With r2SCAN+rVV10, we obtain for Y6SbP4 (space group Cmcm, #63) (remark: the magnetic order is undecided) a highest magnetic moment on any atom of 0.07 μ_B, a saturation magnetization of 0.03 T and an absolute value of the spin polarization at EF of 19 %.